Calculated properties

[a mean-field microkinetic model on rev-vdW-DF2 (worse than guessing on published processes)] thermal ALD of Ti5Si3 on Si/Ti-terminated Ti5Si3(0001) from Ti(CH3)2Cp2, then SiHCl3, then H2, doses: 10 Pa for 2 s then 100 Pa for 10 s then 100 Pa for 10 s, with 5 s purges (remark: this model missed its lab check; the model has no sink for the precursor's carbon, so any that stays limits growth; some by-products' volatility is assumed; saturation is unsure, as dense layers rebuild the surface; no growth of Ti5Si3, with solid TiCl3 favoured; that may be false, as this functional puts deposition too far uphill): net growth per cycle of silicon at a deposition temperature of 100 °C = 0.00 atoms/nm², net growth per cycle of titanium at a deposition temperature of 100 °C = 0.00 atoms/nm²
[a mean-field microkinetic model on optB88-vdW//rev-vdW-DF2 (worse than guessing on published processes)] thermal ALD of TiSi2 on Si/Ti-terminated C54-TiSi2(131) (axes a < b < c) from Ti(CH3)2Cp2, then Si2H6, doses: 10 Pa for 2 s then 100 Pa for 10 s, with 5 s purges (remark: this model missed its lab check; the model has no sink for the precursor's carbon, so any that stays limits growth; saturation is unsure, as dense layers rebuild the surface; no growth of TiSi2, with solid C favoured; that may be false, as this functional puts deposition too far uphill): net growth per cycle of silicon at a deposition temperature of 100 °C = 0.00 atoms/nm², net growth per cycle of titanium at a deposition temperature of 100 °C = 0.00 atoms/nm², net growth per cycle of silicon at a deposition temperature of 200 °C = 0.00 atoms/nm², net growth per cycle of titanium at a deposition temperature of 200 °C = 0.00 atoms/nm², net growth per cycle of silicon at a deposition temperature of 300 °C = 0.00 atoms/nm², net growth per cycle of titanium at a deposition temperature of 300 °C = 0.00 atoms/nm²
[a mean-field microkinetic model on RPBE//rev-vdW-DF2 (worse than guessing on published processes)] thermal AB-cycle ALD of TaSi2 (A = TaF5, B = SiH3N(CH3)2) on Si-terminated TaSi2(10-12), doses: 10 Pa for 2 s then 100 Pa for 10 s, with 5 s purges (remark: this model missed its lab check; some by-products' volatility is assumed; saturation is unsure, as dense layers rebuild the surface; no growth of TaSi2, with solid Si3N4 favoured; that may be false, as this functional puts deposition too far uphill): net growth per cycle of silicon at a deposition temperature of 100 °C = 0.00 atoms/nm², net growth per cycle of tantalum at a deposition temperature of 100 °C = 0.00 atoms/nm²
[a mean-field microkinetic model on rev-vdW-DF2 (worse than guessing on published processes)] thermal ALD of ZrSi2 on Si-terminated ZrSi2(021) (axes c < a < b) from Zr(CH3O)(MeCp)2(CH3), then Si2H6, doses: 10 Pa for 2 s then 100 Pa for 10 s, with 5 s purges (remark: this model missed its lab check; the model has no sink for the precursor's carbon, so any that stays limits growth; no growth of ZrSi2, with solid SiC favoured; that may be false, as this functional puts deposition too far uphill): net growth per cycle of silicon at a deposition temperature of 400 °C = 0.00 atoms/nm², net growth per cycle of zirconium at a deposition temperature of 400 °C = 0.00 atoms/nm²